{"formula": "monoclinic Hf6N5", "sg": "C2/m", "case": "(110)-oriented surface, film thickness 9.1 Å", "xc": "PET-MAD-S 1.6 (machine-learned potential)", "surface formation energy [J m⁻²]": 2.58}
{"formula": "tetragonal Ta2Co", "sg": "I4/mcm", "case": "niobium replacing tantalum, 1 out of 16", "xc": "HSE", "energy of substitution [eV]": 0.13}
{"formula": "rhombohedral Ba3Sr3SnGeO2", "sg": "R-3m", "xc": "r²SCAN", "V/N [A^3/atom]": 29.2}
{"formula": "Cs2TlMnCl6", "sg": "Fm-3m", "case": "(110) surface, 14.9 Å film", "xc": "r²SCAN", "work function φ [eV]": 5.62}
{"formula": "monoclinic NbW3S6Te2", "sg": "Cm", "case": "neutral sulfur vacancy defect (site 4 of 6), supercell size: 24 atoms, reference: pure elements", "xc": "r²SCAN+D3(BJ)", "ΔE_f [eV]": 4.05}
{"formula": "Mg2LaZn2Sn2", "sg": "R-3m", "case": "(11-20) surface, 11.7 Å film", "xc": "HSE", "remark": "doubtful", "density of electronic states g(E) within roughly 0.2 eV on either side of the Fermi level [states/eV per atom]": 0.333}
{"formula": "orthorhombic Y2MnS4", "sg": "Cmc21", "case": "arsenic replacing sulfur (site 4 of 4), 1 out of 16", "xc": "PBEsol+DMFT", "remark": "not the ground state", "max. long-lived d moment (PM state) [μ_B]": 4.780, "max. d-shell μ_inst [μ_B]": 4.803}
{"formula": "tetragonal Pr2O2Te", "sg": "I4/mmm", "case": "(100)-oriented surface, film thickness 7.9 Å", "xc": "GGA-PBEsol", "work function φ [eV]": 2.75}
{"formula": "Ti3Nb2C4", "sg": "C2/m", "case": "(001) surface, 19.6 Å film", "xc": "PET-OMat-S (machine-learned potential)", "surface formation energy [J m⁻²]": 1.93}
{"formula": "monoclinic Zn4SeTeS2", "sg": "Cm", "xc": "PET-OMat-S (machine-learned potential)", "aggregate shear-wave velocity V_S [km s⁻¹]": 2.403, "Debye temperature derived from elastic moduli [K]": 279.5}
{"formula": "monoclinic Hf3Rh2CuGaAl2", "sg": "Cm", "case": "neutral hafnium vacancy defect (site 2 of 2), 27-site supercell", "xc": "WC", "density of electronic states g(E) within roughly 0.4 eV on either side of the Fermi level [states/eV per atom]": 0.496}
{"formula": "tetragonal CaNi4Sn6", "sg": "I-42m", "case": "(001)-oriented surface, film thickness 9.4 Å", "xc": "HSE", "remark": "doubtful: it includes the strain energy of another functional's geometry", "surface formation energy [J m⁻²]": 0.59}
{"formula": "HfTi4W", "sg": "Cmmm", "xc": "HISS", "V/N [A^3/atom]": 17.9}
{"formula": "Rb2HgGeSe4", "case": "slab cut parallel to the (001) plane, ~14 Å thick, indexed on the ordered crystal's axes, outermost Se replaced by Te", "xc": "HSEsol", "remark": "doubtful: the cells may differ in a second way, such as a distortion that only some of them made, so their differences needn't come from the stated change", "calculated electronic band gap [eV]": 1.33}
{"formula": "tetragonal MnAlSi", "sg": "I4mm", "case": "(110)-oriented surface, film thickness 10.6 Å", "xc": "r²SCAN", "remark": "doubtful", "work function φ [eV]": 4.20}
{"formula": "B11 TiAg", "sg": "P4/nmm", "case": "Y substituting for Ti, 1 in 16", "xc": "HSE", "density of electronic states g(E) within roughly 0.4 eV on either side of the Fermi level [states/eV per atom]": 0.314}
{"formula": "rhombohedral Hg4ZnSe2Te3", "sg": "R3m", "case": "(11-20)-oriented surface, film thickness 6.6 Å", "xc": "r²SCAN", "VBM depth below vacuum [eV]": 5.31}
{"formula": "monoclinic TaSn3S8", "sg": "P2/m", "case": "phosphorus replacing sulfur (site 1 of 4), 1 out of 16", "xc": "HSE06+D3(BJ)", "density of electronic states g(E) within roughly 0.4 eV on either side of the Fermi level [states/eV per atom]": 0.215}
{"formula": "tetragonal BaCaMgAu2", "sg": "I-4m2", "case": "neutral calcium vacancy defect, supercell size: 25 atoms, reference: pure elements", "xc": "SevenNet-0 (machine-learned potential)", "ΔE_f [eV]": 1.23}
{"formula": "rhombohedral PbSnS2", "sg": "R3m", "xc": "LDA", "calculated largest spacing between adjacent energy levels near the Fermi level [eV]": 0.507, "calculated HOMO-LUMO gap [eV]": 0.507, "expt.": "PbSnS2 (Pnma): optical gap 1.05 eV"}
{"formula": "monoclinic GaCl", "sg": "C2/m", "case": "free-standing 2D crystal, layer count 2", "xc": "r²SCAN+D3(BJ)", "directional harmonic mean hole mass ⟨1/m_h*⟩⁻¹ [m_e]": 0.116}
{"formula": "trigonal NaLiBe2P2", "sg": "P-3m1", "case": "(11-20)-oriented surface, film thickness 9.1 Å", "xc": "LDA", "VBM depth below vacuum [eV]": 4.76}
{"formula": "monoclinic In2Au2Sn", "sg": "P21/m", "case": "(010)-oriented surface, film thickness 4.7 Å", "xc": "GGA-PBEsol", "surface formation energy [J m⁻²]": 0.72}
{"formula": "orthorhombic Rb3Na6Sb2AsO12", "sg": "I222", "xc": "r²SCAN", "average nearest-neighbor distance around As (CN = 4) [Å]": 1.712}
{"formula": "monoclinic RuIr3", "sg": "C2/m", "case": "indium replacing iridium (site 3 of 3), 1 out of 24", "xc": "LDA", "density of electronic states g(E) within roughly 0.4 eV on either side of the Fermi level [states/eV per atom]": 0.916}
{"formula": "orthorhombic MgVO3", "sg": "Cmcm", "xc": "r²SCAN", "lattice parameter a [Å]": 5.252, "unit-cell parameter b [Å]": 10.10, "c-axis lattice parameter [Å]": 5.226}
{"formula": "monoclinic In2AlN2P", "sg": "Pm", "case": "silicon replacing phosphorus (next to 4 In), 1 out of 4", "xc": "r²SCAN", "density of electronic states g(E) within roughly 0.4 eV on either side of the Fermi level [states/eV per atom]": 0.076}
{"formula": "trigonal Ge3Si2C", "sg": "P3m1", "case": "neutral antisite germanium on the carbon sublattice, supercell size: 54 atoms, reference: pure elements", "xc": "GGA-PBEsol", "ΔE_f [eV]": -2.32}
{"formula": "rhombohedral ordered Mg0.8Cd0.2Te", "sg": "R3m", "case": "neutral tellurium vacancy defect (site 3 of 5), supercell size: 30 atoms, reference: pure elements", "xc": "PET-MAD-S 1.6 (machine-learned potential)", "ΔE_f [eV]": 4.40}
{"formula": "tetragonal K2SBrCl5", "sg": "I4mm", "xc": "HSE", "directional harmonic mean hole mass ⟨1/m_h*⟩⁻¹ [m_e]": 1.665, "ΔE_mix vs. Fm-3m K2SCl6 and Fm-3m K2SBr6 [meV per atom]": 3.540}
{"formula": "tetragonal ZrTiSn", "sg": "I4/mmm", "case": "(001)-oriented surface, film thickness 7.8 Å", "xc": "HSE", "calculated electronic band gap [eV]": 0.00}
{"formula": "tetragonal YScCu", "sg": "P4/nmm", "case": "neutral antisite yttrium on the scandium sublattice, supercell size: 24 atoms, reference: pure elements", "xc": "BLYP", "remark": "doubtful: it includes the strain energy of another functional's geometry", "ΔE_f [eV]": 0.43}